Simulation summary

Compound, Space group, System, Method, Density of states within about 0.4 eV of the Fermi level [states/eV per atom]
intermetallic Ba2Pt3AuGa4, "P-4m2, #115", "neutral native Au interstitial (Au_i), 30 atoms/cell", HSE06 hybrid DFT, 0.406